Computed values

| compound | symmetry | case | method | remark | result | measured |
|---|---|---|---|---|---|---|
| InSbO3 | Pna21, orthorhombic | - | HSE06 hybrid DFT | - | theoretical lowest direct bandgap 3.86 eV | - |
| MgCN2 | R-3m | - | r2SCAN+rVV10 | - | mass per unit volume 2.50 g/cm^3; energy relative to the most stable decomposition products -325 meV atom⁻¹; cohesive energy 5.57 eV per atom | - |
| 2H-molybdenum diselenide | P63/mmc, hexagonal | - | r2SCAN+rVV10 | - | mass per unit volume 6.81 g/cm^3; energy relative to the most stable decomposition products -236 meV atom⁻¹; cohesive energy 4.56 eV per atom | density 6.9 g/cm³, cohesive energy 4.55 eV per atom (heats of formation) |
| γ-Cu3SbS3 | - | (010) face | r2SCAN meta-GGA | perhaps lowered by a distortion | specific surface energy 0.4 J m⁻² | - |
| NaCuMnTe2 | P3m1, trigonal | - | r2SCAN+rVV10 | - | mass per unit volume 5.30 g/cm^3; energy relative to the most stable decomposition products 11 meV atom⁻¹; cohesive energy 3.33 eV per atom | - |
| Hf3Zn3O | Fd-3m, cubic | - | r2SCAN+rVV10 | - | highest magnetic moment on any atom 0.02 μ_B; magnetization 0.02 T; magnitude of the spin polarization at the Fermi level 8 % | - |
| Ca2PuRu2 | I4/mmm, tetragonal | - | r2SCAN meta-GGA | - | total magnetic moment per atom 0.7 Bohr magnetons per atom | - |
| Ge2Te3 | P-31m | - | r2SCAN meta-GGA | - | theoretical E_gap 0.0 eV | - |
| silver sulfide (Ag2S) | Cmcm, orthorhombic | - | HSE06 hybrid DFT | - | theoretical lowest direct bandgap 2.13 eV; theoretical band gap with SOC 1.69 eV | Ag2S (P21/c): band gap 0.9 eV (300 K), band gap 1.1 eV (approximate value) |
| tantalum arsenide (TaAs) | I41md, tetragonal | (001) face | RPBE | on the Ta side of (001), next to Ta, at a higher saddle than the lowest, with the bond at 1.37 Å | E_TS for CO2 dissociation in RPBE -1.85 eV | - |
| Bi3OTe3 | P63/m, hexagonal | (0001) face | r2SCAN+rVV10 | - | specific surface energy 0.3 J m⁻² | - |
| Tl2HgTe2 | Pbam, orthorhombic | - | r2SCAN+rVV10 | - | heat of formation -0.2 eV per atom | - |
| Ti2VO5 | Cmcm, orthorhombic | - | r2SCAN+U | - | mass per unit volume 4.06 g/cm^3; energy relative to the most stable decomposition products 35 meV atom⁻¹; DOS(E_F) 0.18 per eV per atom | - |
| SrAcRh | R-3m, rhombohedral | - | rev-vdW-DF2 | - | mass per unit volume 6.47 g/cm^3; energy relative to the most stable decomposition products 54 meV atom⁻¹; DOS(E_F) 0.23 per eV per atom | - |
| DyTl | Pm-3m, cubic | (211) face | r2SCAN meta-GGA | - | specific surface energy 0.9 J m⁻² | - |
| Gd8MnAl7O24 | P-1, triclinic | (1-10) face | r2SCAN meta-GGA | - | specific surface energy 1.5 J m⁻² | - |
| TiCrC2 | R-3m | (10-14) surface | r2SCAN meta-GGA | on (10−14), N next to Ti, H to C and Ti | r2SCAN NH3(g) dissociative chemisorption barrier 0.26 eV; kinetic barrier to dissociation of surface-bound NH3 with the r2SCAN meta-GGA 1.08 eV; energy of the NH3 dissociation transition state with the r2SCAN functional 0.258 eV | - |
| Sr7Mg16PdP16 | Cm, monoclinic | NSP calculation | r2SCANh | - | mass per unit volume 2.89 g/cm^3 | - |
| Sr6Sb3O2 | I4/mmm, tetragonal | - | r2SCAN+rVV10 | - | average volume per atom 30 Å³ per atom | - |
| zinc-blende boron arsenide | - | start: r²SCAN | GW (G0W0@r2SCAN) | - | theoretical E_gap 2.1 eV | band gap 1.82 eV (zincblende) |
| Ag2HgGeTeSe3 | Cm, monoclinic | point defect Li_i | the study of a defect (r2SCAN+rVV10, against HSE06's band edges) | - | energy of formation of the defect with the Fermi energy at the gap centre, in the growth limit that favours it 0.33 eV; interstitial formation energy at mid-gap (elemental reference) -1.72 eV | - |
| Hg2CdSe2S | Cmc21, orthorhombic | - | r2SCAN+rVV10 | - | mass per unit volume 7.05 g/cm^3; energy relative to the most stable decomposition products 39 meV atom⁻¹; cohesive energy 2.27 eV per atom | - |
| TaVW | Imma, orthorhombic | (103) face | r2SCAN meta-GGA | - | specific surface energy 3.4 J m⁻² | - |
| MnRh16Pt7 | Cm, monoclinic | (110) face | r2SCAN meta-GGA | - | specific surface energy 2.4 J m⁻² | - |
| Gd15Cu16SbO48 | Cm, monoclinic | (100) face | r2SCAN meta-GGA | - | specific surface energy 1.3 J m⁻² | - |
| RbAgS3 | C2/c | - | r2SCAN meta-GGA | - | total magnetic moment per atom 0.0 Bohr magnetons per atom | - |
| Sc3NiC4 | Immm, orthorhombic | (112) face | RPBE | - | RPBE adsorption energy of O -1.571 eV | - |
| Cd2BeO3 | Cmc21, orthorhombic | - | r2SCANh | - | heat of formation -1.7 eV per atom | - |
| Ti6Ge5 | Ibam, orthorhombic | (010) face | DFT (PBEsol) | - | specific surface energy 1.7 J m⁻² | - |
| Hf2Ta2NbC5 | R3m, rhombohedral | - | r2SCAN meta-GGA | - | mass per unit volume 12.42 g/cm^3; energy relative to the most stable decomposition products 24 meV atom⁻¹; cohesive energy 8.16 eV per atom; DOS(E_F) 0.24 per eV per atom | - |
| Pr4Cu3Bi8 | P-42m, tetragonal | - | r2SCAN meta-GGA | - | average volume per atom 28 Å³ per atom | - |
| CuHg12Cd11O24 | C2/m, monoclinic | (10-1) face | r2SCAN meta-GGA | - | specific surface energy 0.7 J m⁻² | - |